Q: What does r2SCAN+rVV10 with HSE06 band edges give for P-4m2 InGaSb2(100) [zincblende (110)] on R-3m Ca2AsI(10-14), fit 2?
A: The Ev(InGaSb2) - Ev(Ca2AsI) is 0.787 eV and the Ec(InGaSb2) - Ec(Ca2AsI) is -1.20 eV.

Task: estimate the r2SCAN+rVV10 with HSE06 band edges result for tetragonal BaSe3(001) on tetragonal Ca4As2O(001).
Answer: Ev(BaSe3) - Ev(Ca4As2O) -1.08 eV and Ec(BaSe3) - Ec(Ca4As2O) -1.08 eV

Q: What does r2SCAN+rVV10 with HSE06 band edges give for cubic SrS(100) on cubic RbMnF3(100)?
A: The Ev(SrS) - Ev(RbMnF3) is 1.53 eV and the Ec(SrS) - Ec(RbMnF3) is -0.543 eV.

Q: What does r2SCAN+rVV10 with HSE06 band edges give for tetragonal Zn3P2(100) on tetragonal CuGaSe2(110)?
A: The Ev(Zn3P2) - Ev(CuGaSe2) is 0.333 eV and the Ec(Zn3P2) - Ec(CuGaSe2) is 0.141 eV.